Simulation summary

zinc-blende BP, +1% axial strain in the [110] direction by r2SCAN+D3(BJ)-ATM => static ε_r 8.8 [lab value: unstrained BP (cubic, F-43m): static permittivity 11 (298 K)]
chalcopyrite ZnGeP2, (001)-plane biaxial strain: -1.5%, cell clamped out of plane by DFT (r2SCAN) => static ε_r 11.9 [lab value: unstrained ZnGeP2 (chalcopyrite, I-42d): static permittivity 11.48]